compound & case & method & remark & E$_{sol}$, Nb from monoclinic NbON, monoclinic ZrO$_{2}$ given off [eV per Nb] & change in vacuum-level offset upon doping (face nearer the dopants minus far face) [eV] \\
\hline
freestanding ZrO$_{2}$ membrane with (100) faces and 6 cation layers, derived from the polar oIII polymorph (Pca2_1) & polar axis c, 1×2 cell, bare, doped with 1 Nb for Zr and 1 N for O per 51 Å² cell, dopants in the second cation layer & r²SCAN+rVV10 & not checked against measurements & 0.366 & -0.15 \\